First-principles data

We ran r2SCAN on Sc₄Rh₂CuGa (space group R3̄m) and found that its reflectance (450 nm) is 35 %, its reflectance (550 nm) is 29 %, its reflectance (633 nm) is 40 % and its reflectance (650 nm) is 43 %. We ran r2SCAN on Ca₃Ni₂Sn₇ (space group Cmmm) and found that its reflectance (450 nm) is 56 %, its reflectance (550 nm) is 48 %, its reflectance (633 nm) is 54 % and its reflectance (650 nm) is 55 %. When ScVP (space group P4/nmm) is calculated with r2SCAN, the reflectance (450 nm) is 44 %, the reflectance (550 nm) is 50 %, the reflectance (633 nm) is 53 % and the reflectance (650 nm) is 54 %. When TiCuAu₂ (space group Pmmn) is calculated with r2SCAN, the reflectance (450 nm) is 47 %, the reflectance (550 nm) is 46 %, the reflectance (633 nm) is 49 % and the reflectance (650 nm) is 51 %. We ran r2SCAN on YTa₆C₃S₆ (space group C2/m) and found that its reflectance (450 nm) is 31 %, its reflectance (550 nm) is 32 %, its reflectance (633 nm) is 33 % and its reflectance (650 nm) is 34 %. When HfNi₅P (space group P4/mmm) is calculated with r2SCAN, the reflectance (450 nm) is 53 %, the reflectance (550 nm) is 58 %, the reflectance (633 nm) is 56 % and the reflectance (650 nm) is 56 %. We ran r2SCAN on Ca₂CuN₂ (space group I4/mmm) and found that its reflectance (450 nm) is 23 %, its reflectance (550 nm) is 17 %, its reflectance (633 nm) is 15 % and its reflectance (650 nm) is 14 %. When Ca2Ag2Ga3 (space group C2/m) is calculated with r2SCAN, the reflectance (450 nm) is 63 %, the reflectance (550 nm) is 63 %, the reflectance (633 nm) is 63 % and the reflectance (650 nm) is 63 %. We ran r2SCAN on LaZnGeF (space group P4/nmm) and found that its reflectance (450 nm) is 48 %, its reflectance (550 nm) is 49 %, its reflectance (633 nm) is 44 % and its reflectance (650 nm) is 43 %. When NiRhZnAl (space group F4̄3m) is calculated with r2SCAN, the reflectance (450 nm) is 49 %, the reflectance (550 nm) is 53 %, the reflectance (633 nm) is 54 % and the reflectance (650 nm) is 54 %. We ran r2SCAN on SrRuGe₃ (space group I4mm) and found that its reflectance (450 nm) is 42 %, its reflectance (550 nm) is 57 %, its reflectance (633 nm) is 62 % and its reflectance (650 nm) is 63 %. When ScHfN (space group P3m1) is calculated with r2SCAN, the reflectance (450 nm) is 35 %, the reflectance (550 nm) is 41 %, the reflectance (633 nm) is 42 % and the reflectance (650 nm) is 41 %.